Computed values

C4MgY8 (space group C2/m); r2SCAN meta-GGA; Vzz at the Mg nucleus: 0.91 ×10²¹ V/m²; magnesium electric field gradient (EFG) asymmetry parameter: 0.38; unsigned quadrupole coupling constant (QCC) of Mg: 4.36 MHz; frequency of the uppermost Mg NQR line: 1.28 MHz
Zn4Ta2O9 (space group P-3c1); r2SCAN meta-GGA; Pugh's ratio B/G: 3.11; longitudinal elastic wave velocity (vl): 5.72 km/s; transverse wave speed cT: 2.71 km/s; vm: 3.05 km/s; ΘD: 409 K; amorphous limit of the lattice thermal conductivity: 1.3 W/m-K